Calculated properties

DD-PBE0 on HSE06 geometries predicts that the (Ca_Hf + Cuᵢ) complex in monoclinic HfO₂ (space group P2₁/c) (charge 0, spin 1/2, about C1 symmetry, nucleus: Hf with 7 O at 2.00 to 2.27 Å, 3.74 Å from the atom with the most spin) (remark: hardly checked against measurements for such a metal; the isotropic part lacks core polarization) has an isotropic ¹⁷⁷Hf hyperfine coupling a of 4.33 MHz and an axial ¹⁷⁷Hf hyperfine coupling b (A∥ = a + 2b) of 0.81 MHz.
HSE06 gives the (Sr_Hf + Y_Hf) complex in ZrHfO₄ (space group Pc) (polar orthorhombic phase, Hf and Zr in alternate (001) planes, charge 0, spin 1/2, about C1 symmetry, nucleus: Hf with 7 O at 1.96 to 2.25 Å, 3.14 Å from the atom with the most spin) (remark: a lower, rearranged state exists; the isotropic part lacks core polarization) an isotropic ¹⁷⁷Hf hyperfine coupling a of -5.47 MHz and an axial ¹⁷⁷Hf hyperfine coupling b (A∥ = a + 2b) of -0.14 MHz.
DD-PBE0 on HSE06 geometries gives Sn_Hf in tetragonal HfSiO₄ (space group I4₁/amd) (charge -1, spin 1/2, about D2d symmetry, nucleus: Hf with 8 O at 2.08 to 2.32 Å, 3.61 Å from the atom with the most spin, mean of 4 alike) (remark: this charge is never the stable one; the isotropic part lacks core polarization) an isotropic ¹⁷⁷Hf hyperfine coupling a of -1.67 MHz and an axial ¹⁷⁷Hf hyperfine coupling b (A∥ = a + 2b) of 0.02 MHz.
DD-PBE0 on HSE06 geometries gives Hf on Al's site next to a vacancy of O in alpha-Al2O3 (space group R-3c) (charge 0, spin 1/2, about C1 symmetry, nucleus: Hf with 5 O at 2.02 to 2.34 Å, part of the defect and with the most spin) (remark: hardly checked against measurements for such a metal; the orbital term is left out, and may be large; the isotropic part lacks core polarization) an isotropic ¹⁷⁷Hf hyperfine coupling a of 5.22 MHz and an axial ¹⁷⁷Hf hyperfine coupling b (A∥ = a + 2b) of -19.1 MHz.